crystal  symmetry  theory  remark  average DOS within approximately ±0.4 eV of the Fermi level [states/eV per atom]  maximum local spin moment [μB]  energy relative to the R-3m ordering [meV atom⁻¹]
TiAg  Fd-3m  GGA-PBEsol  doubtful: the cell isn't fully relaxed  1.649  0.000  116.0